Simulation summary

an O vacancy in amorphous In-Ga-Zn oxide (In:Ga:Zn = 1:4:1) by HSE06 (remark: a learned potential made the glass; not checked against measurements) → standard deviation over sites of the lowest single-hop barrier (charge +2, the vacancy moves) 0.31 eV
intermetallic Mo₃Al in Pm3̄n, atomic site-swapping disorder, long-range order parameter 0.00, where 1 is ordered and 0 random, atoms at rest, averaged over directions by PBEsol + Kubo-Greenwood (remark: not checked against measurements) → residual resistivity 105 μΩ cm
clean Cu(111), tetrakis(dimethylamido)hafnium adsorbed on a full inhibitor layer of 1-octanethiol (bound by OctSH → C8H17S* + ½ H2; 6.1 per nm²), less one molecule per cell,, 1.48 nm² cell, gas at 10 Pa by transition-state theory on r²SCAN+rVV10 (remark: not checked against measurements; with estimated vibrations) → log10 of the equilibrium fractional coverage by the intact molecule, ignoring reactions (250 °C) -10.2
organosilicate glass (SiCOH) with 25% of the bridging O atoms replaced by CH₂ (Si₃₂C₁₆O₄₈H₃₂ supercell), one H2O molecule by rev-vdW-DF2 on r²SCAN+rVV10 geometries (remark: not checked against measurements; the glass is a bond-switching model) → solution energy at the lowest site (from the free gas, negative if bound, median over 5 cells) -0.51 eV
CuAu-I ordered InGaAs₂, hydrogen interstitial (Hᵢ), In and Ga in alternate (001) planes (the real alloy is mostly random), charge +1 by r2SCAN (remark: such values missed their lab check, which had only other elements; one k-point can split like atoms by about 0.3 eV) → initial-state Ga 2p binding-energy shift from the perfect crystal (one atom 2.0 Å from the defect's centre) 0.66 eV, initial-state Ga 2p binding-energy shift from the perfect crystal (one atom 3.1 Å from the defect's centre) 0.16 eV, initial-state In 3d binding-energy shift from the perfect crystal (one atom 3.3 Å from the defect's centre) 0.24 eV, initial-state In 3d binding-energy shift from the perfect crystal (one atom 3.4 Å from the defect's centre) 0.24 eV, initial-state In 3d binding-energy shift from the perfect crystal (mean over 2 atoms 4.2 Å from the defect's centre) 0.27 eV, initial-state Ga 2p binding-energy shift from the perfect crystal (one atom 4.4 Å from the defect's centre) 0.26 eV
OH-terminated amorphous SiO₂ (4.1 OH nm⁻²), reaction O-H* + MoOCl4 → O-MoOCl3* + HCl at a full inhibitor layer of trimethoxy(propyl)silane (bound by Si(nPr)(OMe)3 + H* → SiC5H13O2* + CH4O; 2.8 per nm²), 1.45 nm² cell, gas at 10 Pa by transition-state theory on r²SCAN+rVV10 (remark: not checked against measurements; one patch of a glass that a learned potential made; the slab has a lower form; with estimated vibrations) → log10 of the prefactor of the reaction from the adsorbed state in s⁻¹ (400 °C) 11.7, log10 of the rate constant of the reaction from the adsorbed state in s⁻¹ (400 °C) -9.4
indium-doped Ga₀.₇₅Sc₀.₂₅N, rocksalt phase, doping level 16.7% of cation sites, stress-free, one quasi-random Ga28Sc12In8N48 cell by PBEsol (remark: the same calculation in r2SCAN+rVV10 missed its lab check) → energy relative to the wurtzite phase 405.0 meV per formula unit
clean Ru(0001), reaction Hf(NEtMe)4 → Hf(NEtMe)3* + NEtMe* (Hf(NEtMe)4 = tetrakis(ethylmethylamido)hafnium) at a full inhibitor layer of pyridine (bound by pyridine → pyridine*; 2.5 per nm²), 1.57 nm² cell, gas at 10 Pa by transition-state theory on r²SCAN+rVV10 (remark: not checked against measurements; an unconfirmed saddle; the inhibitors move aside, over an unknown barrier; the product can fall back, so it assumes a further step that takes 1 s; with estimated vibrations) → log10 of the net rate per site in s⁻¹, ignoring competing reactions (150 °C) -9.3, log10 of the net rate per site in s⁻¹, ignoring competing reactions (250 °C) -11.0, log10 of the net rate per site in s⁻¹, ignoring competing reactions (350 °C) -12.4